At the DFT (PBEsol) level, NbAlO4 (space group Cmmm) shows an isotropic aggregate V_S of 4.920 km s⁻¹ and a Debye temperature from elastic constants of 749.4 K.
According to LAK, ZrPd3Au2 (space group Cmmm) (+2% biaxial strain in the (001) plane) has an electronic DOS in a window of about ±0.2 eV centered on the Fermi energy of 0.309 states/eV per atom.
At the r2SCAN meta-GGA level, Cu2AgAu3 (space group P4/mmm) (at the lattice parameters of Pd3AgCu2) (remark: doubtful) shows a c-axis unscreened plasma energy of 8.113 eV.
At the HSEsol level, O (space group P4_2/mnm) shows a highest spin moment of any atom of 0.828 Bohr magnetons.
At the DFT (PBEsol) level, Al2TaTi5C4 (space group P3m1) shows an elastic stiffness constant C33 of 315.2 GPa, an elastic stiffness constant C44 of 140.2 GPa, a Poisson's ratio ν_H in the Hill approximation of 0.189, an aggregate compressional wave velocity V_P of 7.919 km s⁻¹, an isotropic aggregate V_S of 4.905 km s⁻¹ and a Debye temperature from elastic constants of 693.5 K.
According to DFT-LDA, BaIrNiCu (space group R3m) (-0.8% biaxial strain in the (0001) plane) has a volume per atom of 19.5 Å^3/atom.
According to DFT (PBEsol), MoW5 (space group P4/mmm) has a minimum optical phonon frequency ω_min at the Γ point (imaginary modes negative) of 94.30 1/cm.
At the DFT-LDA level, CuW (space group P4/mmm) shows a volume per atom of 13.3 Å^3/atom.
According to r2SCAN meta-GGA, PtMo3GeSi3 (space group P4mm) has a mass per unit volume of 9.361 g/cc, a mean nearest-neighbor separation of 2.612 Å, an a-axis lattice constant of 3.098 Å, a cell length c of 11.83 Å and an avg. NN distance at the Mo site (14 neighbors) of 2.812 Å.
At the r2SCAN meta-GGA level, AuHg2BSe2S2 (space group Pmn21) (remark: without LO-TO splitting) shows a highest optical phonon frequency at Γ of 655 1/cm.
According to r2SCAN meta-GGA, Zn5MgSe6 (space group P3m1) has an effective mass of electrons of 0.14 m_e.
At the HSE06 hybrid DFT level, In2PdZr (space group P4/mmm) shows an electronic DOS in a window of about ±0.2 eV centered on the Fermi energy of 0.345 states/eV per atom and an average Fermi velocity of 7.153 10⁵ m/s.